According to DFT-r2SCAN, PbCdSTe in R3m (at 0.5 GPa) has a calculated bandgap energy of 0.4 eV.
At the DFT-r2SCAN level, SnSi₄ in I4̄m2 (biaxial ε∥ = -2%, (001) plane) shows a calculated bandgap energy of 0.3 eV.